Calculated properties

| Compound | System | Method | Remark | Result |
|---|---|---|---|---|
| bare Cu(110) | reaction HfCl4 → HfCl3* + Cl* at a full inhibitor layer of (dimethylamino)trimethylsilane (bound by SiMe3(NMe2) → SiC5H14N* + ½ H2; 1.9 per nm²), 1.08 nm² cell | r²SCAN+rVV10 | not checked against measurements; from a constrained structure, not a true saddle; the inhibitors move aside, over an unknown barrier | transition-state energy (relative to the separated reactants) -0.53 eV; activation barrier (from the adsorbed state) 0.66 eV; shift of the transition-state energy by the inhibitor (inhibited less uninhibited surface, each at its best site) 1.40 eV |
| pristine TiN(100) | reaction LaCp3 → La(C5H5)2* + C5H5* (LaCp3 = tris(cyclopentadienyl)lanthanum) at a full inhibitor layer of aniline (bound by aniline → C6H6N* + ½ H2; 4.5 per nm²), less one molecule per cell,, A = 1.78 nm², P = 10 Pa | transition-state theory on optB88-vdW//r²SCAN+rVV10 | not checked against measurements; from a constrained structure, not a true saddle; its electronic state is in doubt; the inhibitors move aside, over an unknown barrier; with estimated vibrations | log10 of the rate constant of the reaction from the adsorbed state in s⁻¹ (250 °C) -38.3 |
| amorphous HfO2 surface with an OH density of 6.7 nm⁻² | full inhibitor layer of octylphosphonic acid (bound by OctPO3H2 + OH* → PC8H17O3* + H* + H2O), surface cell area 1.19 nm², 5.0 molecules nm⁻² | r²SCAN+rVV10 | one patch of a glass that a learned potential made; sensitive to the site; the first product reacted further | diameter of the widest opening once the most weakly held molecule is removed 0.2 Å |
| clean W(110) | reaction Hf(NMe2)4 → C8H23HfN4* + H* (by C-H scission; Hf(NMe2)4 = tetrakis(dimethylamido)hafnium) at a full inhibitor layer of tris(dimethylamino)(methyl)silane (bound by SiMe(NMe2)3 → SiC5H15N2* + C2H6N*; 1.3 per nm²), in-plane cell area 1.48 nm² | r²SCAN+rVV10 | an unconfirmed saddle; the inhibitors move aside, over an unknown barrier | Bader charge of the reacting W atom at the transition state 0.10 e; Bader charge of the reacting C atom at the transition state 0.45 e; Bader charge of the reacting H atom at the transition state -0.31 e |
| clean Ru(0001) | reaction Ru(tmm)(CO)3 → Ru(tmm)(CO)2* + CO* (Ru(tmm)(CO)3 = tricarbonyl(trimethylenemethane)ruthenium) at a full inhibitor layer of benzenethiol (bound by PhSH → C6H5S* + ½ H2; 1.9 per nm²), in-plane cell area 1.57 nm² | r²SCAN+rVV10 | not checked against measurements; the inhibitors move aside, over an unknown barrier; the top may be a constrained point on the way into the layer | transition-state energy (relative to the separated reactants) 0.07 eV; shift of the transition-state energy by the inhibitor (inhibited less uninhibited surface, each at its best site) 4.00 eV |
| dimerized Si(100)-(2×1) surface saturated with one Cl atom per dimer atom | reaction MoCl5 → MoCl4* + Cl* (opening one of the surface's Si-Si bonds), in-plane cell area 1.18 nm² | HSE06-D3(BJ)//r²SCAN+rVV10 | r2SCAN+rVV10 missed its lab check on barriers; a spin crossing wasn't calculated | activation barrier (from the adsorbed state) 1.41 eV; transition-state energy (relative to the separated reactants) 0.90 eV |
| amorphous SiO2 surface with an OH density of 4.1 nm⁻² | bis(N,N'-diisopropylacetamidinato)cobalt adsorbed, in-plane cell area 1.45 nm² | transition-state theory on HSE06-D3(BJ)//r²SCAN+rVV10 | not checked against measurements; one patch of a glass that a learned potential made; the slab has a lower form | Arrhenius activation energy of molecular desorption (250 °C) 1.42 eV; log10 of the rate constant of molecular desorption in s⁻¹ (150 °C) 4.1; log10 of the rate constant of molecular desorption in s⁻¹ (250 °C) 7.4; log10 of the rate constant of molecular desorption in s⁻¹ (350 °C) 9.6; log10 of the rate constant of molecular desorption in s⁻¹ (450 °C) 11.1 |
| amorphous Al2O3 surface with an OH density of 7.2 nm⁻² | reaction O-H* + MoCl5 → O-MoCl4* + HCl at a full inhibitor layer of trimethoxy(phenyl)silane (bound by SiPh(OMe)3 + H* → SiC8H11O2* + CH4O; 1.8 per nm²), in-plane cell area 1.11 nm² | r²SCAN+rVV10 | one patch of a glass that a learned potential made; the slab has a lower form | reacting H-Cl distance at the transition state 1.46 Å; reacting Mo-O distance at the transition state 1.94 Å; reacting O-H distance at the transition state 1.32 Å; reacting Mo-Cl distance at the transition state 2.70 Å |